crystal & system & method & remark & disproportionation energy U_eff for 2 D^q → D^(q+1) + D^(q−1), q = 0 [eV] \\
\hline
N on Si's site near the interface of pseudomorphic Si0.75Ge0.25 on Si(001) & 0.3 Å into the Si from interface 1, at a site bonded to 4 Si & HISS & one site in one model; the same calculation in HSE06 missed its lab check & 0.76 \\